Q: What does PET-OMAD-S (machine-learned potential) give for Lu (space group P6_3/mmc) (-2.25% strain applied along the [0001] axis)?
A: The strain energy is 3.923 meV atom⁻¹ and the axial stress under uniaxial loading (tensile positive) is -2.063 GPa.

Q: What does r2SCAN meta-GGA give for Cs2Tl2Br3Cl3 (space group Fmm2) (+1.6% uniaxial strain along [010], other dimensions held)?
A: The strain energy is 0.820 meV atom⁻¹ and the axial stress under uniaxial loading (tensile positive) is 0.537 GPa.

Task: estimate the PET-MAD-S 1.6 (machine-learned potential) result for ordered Sn0.5Si0.5Ge4C (space group Cm) ((010) plane strained biaxially by -0.8%).
Answer: strain energy 1.399 meV atom⁻¹ and ⟨σ∥⟩ (tension positive) -1.476 GPa

Task: estimate the PET-OMAD-S (machine-learned potential) result for ScInO3 (space group R3c) (+2% biaxial strain in the (0001) plane, other dimensions held).
Answer: strain energy 12.34 meV atom⁻¹ and ⟨σ∥⟩ (tension positive) 7.845 GPa